Computed values

GaAl6As5Sb2 (Cm), neutral Al-site vacancy (site 2 of 6), 42-atom cell
functional: SCAN
remark: doubtful: the moment doesn't fit the electron count, so bands are partly filled on this k-mesh
total magnetic moment per cell: 0.602 μB
maximum local spin moment: 0.170 μB

HfZrTi2O8 (Pm), N dopant on an O site (site 7 of 8), 1 in 16
functional: r²SCAN
total magnetic moment per cell: 1 μB
maximum local spin moment: 0.571 μB

SnGe3Si2N8 (Pm), neutral Si-site vacancy (site 1 of 2), 28-atom cell
functional: PBE
remark: doubtful
total magnetic moment per cell: 4 μB
maximum local spin moment: 0.312 μB

CaFeP2O7 (P-1), neutral O-site vacancy (site 7 of 7), 44-atom cell
functional: PBEsol
total magnetic moment per cell: 16 μB
maximum local spin moment: 3.401 μB

Li3Cl2Br (C2/m), Te substituting for Br, 1 in 5
functional: LAK
total magnetic moment per cell: 1 μB
maximum local spin moment: 0.438 μB

InGa3Se2S2 (P3m1), As dopant on a Se site (site 2 of 2), 1 in 8
functional: PBE+D3(BJ)
remark: doubtful
total magnetic moment per cell: 0.214 μB
maximum local spin moment: 0.027 μB

GeSi2N4 (P21/m), O substituting for N (site 3 of 4), 1 in 16
functional: PW91
total magnetic moment per cell: 0.999 μB
maximum local spin moment: 0.311 μB

Ge3Si3N8 (P-6), neutral N-site vacancy (next to 3 Ge), 28-atom cell
functional: PBE
total magnetic moment per cell: 1 μB
maximum local spin moment: 0.231 μB

CdZn3O4 (P3m1), P dopant on an O site (site 3 of 8), 1 in 24
functional: r2SCAN+rVV10
total magnetic moment per cell: 1.036 μB
maximum local spin moment: 0.275 μB

rutile manganese(II) fluoride, Fe dopant on a Mn site, 1 in 8
functional: PBE+U
total magnetic moment per cell: 1 μB
maximum local spin moment: 4.672 μB

zinc-blende InP (F-43m), neutral P vacancy, 32-atom cell
functional: PBE+D3(BJ)
remark: doubtful
total magnetic moment per cell: 0.000 μB
maximum local spin moment: 0.000 μB

PZT 60/40 (Cm), Al dopant on a Pb site (site 3 of 5), 1 in 5
functional: PW91
total magnetic moment per cell: 1 μB
maximum local spin moment: 0.620 μB

ZrTi3O8 (P2), neutral Ti interstitial, 24-atom cell
functional: PBEsol
remark: doubtful
total magnetic moment per cell: 0.406 μB
maximum local spin moment: 0.137 μB

InAl2N3 (P3m1), neutral Al-site vacancy (site 3 of 4), 48-atom cell
functional: WC
remark: doubtful: the moment doesn't fit the electron count, so bands are partly filled on this k-mesh
total magnetic moment per cell: 2.002 μB
maximum local spin moment: 0.213 μB

MgCd2ZnO4 (Amm2), neutral Zn-site vacancy, 32-atom cell
functional: LDA
total magnetic moment per cell: 1.998 μB
maximum local spin moment: 0.393 μB

MgCdSn2O6 (R3), Cu dopant on a Mg site, 1 in 4
functional: PBEsol
total magnetic moment per cell: 1 μB
maximum local spin moment: 0.588 μB

Mg2AlNbO6 (R3), Ge substituting for Al, 1 in 4
functional: LDA
total magnetic moment per cell: 1 μB
maximum local spin moment: 0.183 μB

KTaO3 (Pm-3m), neutral Ta vacancy, 35-atom cell
functional: PBEsol
total magnetic moment per cell: 5 μB
maximum local spin moment: 0.421 μB

LaYAl2O6 (Imm2), Hg dopant on an Al site, 1 in 8
functional: PBEsol
total magnetic moment per cell: 1 μB
maximum local spin moment: 0.203 μB

Na2H6SeSO10 (P1), Pb dopant on a Na site (site 1 of 2), 1 in 4
functional: PBEsol+D3(BJ)
total magnetic moment per cell: 1 μB
maximum local spin moment: 0.368 μB

Li2GaAlO4 (C2221), Sn dopant on a Ga site, 1 in 4
functional: PBE
total magnetic moment per cell: 0.925 μB
maximum local spin moment: 0.215 μB

lithium bismuthide (P63/mmc), neutral Bi-site vacancy, 24-atom cell
functional: PBEsol+D3(BJ)
remark: doubtful: the moment doesn't fit the electron count, so bands are partly filled on this k-mesh
total magnetic moment per cell: 0.777 μB
maximum local spin moment: 0.014 μB

CuAu-ordered Ga2PAs (P-4m2), neutral antisite Ga on the As sublattice, 32-atom cell
functional: PBE
remark: doubtful: the moment doesn't fit the electron count, so bands are partly filled on this k-mesh
total magnetic moment per cell: 0.866 μB
maximum local spin moment: 0.099 μB

Na3As-type lithium phosphide, Si dopant on a P site, under +2% of biaxial strain in the (0001) plane, 1 in 18
functional: r²SCAN
remark: doubtful
total magnetic moment per cell: 1 μB